First-principles data

1. trigonal Cd3Se2Te in P3m1, trigonal: PET-MAD-S 1.6 (machine-learned potential) heat of formation -0.69 eV/atom
2. monoclinic Sn2Zn3Pt3 in Pm, monoclinic: PET-OMat-S (machine-learned potential) heat of formation -0.38 eV/atom
3. RuCo3 in P-6m2: PBE heat of formation 0.13 eV/atom
4. trigonal Ta2HfCN2 in P3m1, trigonal: r2SCAN+rVV10 (remark: doubtful: it includes the strain energy of another functional's geometry) heat of formation -1.24 eV/atom
5. hexagonal AgCo in P-6m2, hexagonal: PET-OMat-S (machine-learned potential) heat of formation 0.44 eV/atom
6. Cd2Mg3S3Se2 in R3m: MACE-MPA-0 (machine-learned potential) heat of formation -1.05 eV/atom
7. Hg2GeSe4 in I-4: PBEsol heat of formation -0.23 eV/atom
8. trigonal BiInCuAu2 in P3m1, trigonal: PBE heat of formation -0.01 eV/atom